Calculated properties

DFT-r2SCAN run on a-InZnO (In:Zn = 5:1), 12 Zn atoms, defect-free, melt-quenched sample 6 (remark: not checked against measurements; a learned potential made the glass) finished: mean initial-state ΔEB(Zn 1s) for the 10 sites with Zn–O coordination number 4 (zero at the mean of all Zn sites) = -0.02 eV
DFT-r2SCAN run on amorphous multicomponent oxide with In, Ga and Zn cations in a mole ratio of 10:1:1, 6 Zn atoms, defect-free, melt-quenched sample 7 (remark: not checked against measurements; a learned potential made the glass) finished: mean initial-state ΔEB(Zn 1s) for the 6 sites with Zn–O coordination number 4 (zero at the mean of all Zn sites) = 0.00 eV